Computed values

[optB88-vdW//rev-vdW-DF2] reaction MoHCp(CO)3(g) + 1/12 (CH3)3CNH2(g) → Mo(s) + 5/3 CH2CHCCH(g) + 1/12 CH3CN(g) + 3/2 CO2(g) (remark: this method missed its lab check, putting depositions too far uphill): reaction energy without zero-point or thermal corrections = 3.14 eV, free energy change of the reaction at 200 °C, 1 bar of each gas = 1.39 eV, free energy change of the reaction at 300 °C, 1 bar of each gas = 1.04 eV, free energy change of the reaction at 400 °C, 1 bar of each gas = 0.69 eV